Simulation summary

crystal  space group  system  functional  remark  result
Sn4Pd  No. 12  -  BEEF-vdW  -  DOS within ~0.4 eV of EF 0.448 states/eV per atom
Sn4NiCoPd  No. 1  -  hybrid DFT (HSE06)  -  DOS within ~0.4 eV of EF 0.366 states/eV per atom; formation energy referenced to the C2/m phases of PdNi2Sn4 and PdCo2Sn4 -1.566 meV per atom
Bi4Sn2In5  No. 10  -  AM05  -  DOS within ~0.4 eV of EF 0.501 states/eV per atom
GaMg3Ca2  No. 166  V(Mg) (q = 0), 24-site supercell  DFT (LDA)  -  DOS within ~0.4 eV of EF 0.631 states/eV per atom
HfWNbC3  P3m1  -  SCAN  -  DOS within ~0.4 eV of EF 0.325 states/eV per atom
Al2Cu3Ag2  No. 160  V(Cu) (q = 0) (next to 6 Al and 6 Cu), 28-site supercell  DFT-PBEsol  -  DOS within ~0.4 eV of EF 0.317 states/eV per atom
Cu3Pt  No. 221  -  DFT-PBEsol  -  DOS within ~0.4 eV of EF 0.508 states/eV per atom
SnSi15  P3m1  neutral Si vacancy (site 2 of 15), 64-atom cell  hybrid DFT (HSE06)  -  DOS within ~0.4 eV of EF 0.068 states/eV per atom
AuNi3C  No. 221  Ga(Au), 1 in every 8 substituted  DFT-PBEsol  -  DOS within ~0.4 eV of EF 0.816 states/eV per atom; maximum spin magnetic moment on a single atom 0.000 μ_B
GaPtZr  No. 190  Hf(Zr), 1 in every 12 substituted  DFT-PBEsol  -  DOS within ~0.4 eV of EF 0.400 states/eV per atom
Pt3Mg4  No. 166  -  MS0  -  DOS within ~0.4 eV of EF 0.318 states/eV per atom
CaCu8As4  I4/m  neutral As-on-Cu antisite (9-fold site), 26-atom cell  vdW-DF2  -  DOS within ~0.4 eV of EF 0.276 states/eV per atom
V2TiSe6  -  Bi(V) in a sheet, 1 in every 6 substituted  DFT (LDA)  -  DOS within ~0.4 eV of EF 0.577 states/eV per atom; DOS spin polarization near EF -1.98 %; total magnetization of the cell 0.788 μ_B; maximum spin magnetic moment on a single atom 0.505 μ_B
Ga2VO4  No. 74  Hf(V), 1 in every 4 substituted  DFT (r2SCAN)  -  DOS within ~0.4 eV of EF 0.108 states/eV per atom; DOS spin polarization near EF 12.81 %; total magnetization of the cell 2.825 μ_B; maximum spin magnetic moment on a single atom 2.255 μ_B
V4Mo3  R-3m  Mn substituting for V (site 1 of 2), 1 in 16  DFT-PBEsol  -  DOS within ~0.4 eV of EF 0.798 states/eV per atom
Pa3P4  No. 220  Se(P), 1 in every 16 substituted  DFT-PBEsol  -  DOS within ~0.4 eV of EF 1.331 states/eV per atom
WTa4C2N3  No. 8  V(N) (q = 0) (site 2 of 3), 30-site supercell  hybrid DFT (HSE06)  -  DOS within ~0.4 eV of EF 0.262 states/eV per atom
Nb3S  Pm-3n  -  hybrid DFT (HSE06)  -  DOS within ~0.4 eV of EF 0.440 states/eV per atom
CaLa2CSn  No. 10  -  r²SCAN+SOC  -  DOS within ~0.4 eV of EF 0.281 states/eV per atom
Mg2Ti3AlS8  R-3m  Ag substituting for Mg, 1 in 4  MS1  -  DOS within ~0.4 eV of EF 0.243 states/eV per atom; DOS spin polarization near EF 96.66 %; total magnetization of the cell 5 μ_B; maximum spin magnetic moment on a single atom 0.846 μ_B
CuPS  No. 62  -  r²SCAN+rVV10  -  DOS within ~0.4 eV of EF 0.079 states/eV per atom
AlCuCoTi  No. 216  Ni(Cu), 1 in every 8 substituted  hybrid DFT (HSE06)  -  DOS within ~0.4 eV of EF 0.527 states/eV per atom
ZnSnBaSb2  No. 9  V(Ba) (q = 0), 30-site supercell  DFT-PBEsol  doubtful  DOS within ~0.4 eV of EF 0.213 states/eV per atom
NiPt8La3  No. 166  Y(La) (20-fold site), 1 in every 12 substituted  SOGGA  -  DOS within ~0.4 eV of EF 0.696 states/eV per atom
Pd2Ca5  No. 2  Zr(Ca) (4-fold site), 1 in every 20 substituted  MS-PBEl  -  DOS within ~0.4 eV of EF 0.678 states/eV per atom
Ga2Zr2Hf  No. 127  Al(Ga), 1 in every 12 substituted  HSE12s  -  DOS within ~0.4 eV of EF 0.869 states/eV per atom
Cr2Ti3Si3  No. 193  Hf(Ti), 1 in every 12 substituted  v2-sregTM  -  DOS within ~0.4 eV of EF 0.735 states/eV per atom
AlCu2Ni  No. 123  Zn(Al), 12.5% Zn doping  r²SCAN+rVV10  -  DOS within ~0.4 eV of EF 0.390 states/eV per atom
Cu3Nb4  No. 65  Ta(Nb) (15-fold site), 1 in every 16 substituted  optPBE-vdW  -  DOS within ~0.4 eV of EF 0.906 states/eV per atom
ZnNi14Nb  No. 123  -  DFT (r2SCAN)  -  DOS within ~0.4 eV of EF 0.968 states/eV per atom; DOS spin polarization near EF -66.56 %; maximum spin magnetic moment on a single atom 0.984 μ_B
Ni9CeSi2  No. 141  V(Ni) (q = 0) (12-fold site), 24-site supercell  hybrid DFT (HSE06)  -  DOS within ~0.4 eV of EF 0.536 states/eV per atom
In2Au2Ni3  No. 166  -  HISS  -  DOS within ~0.4 eV of EF 0.354 states/eV per atom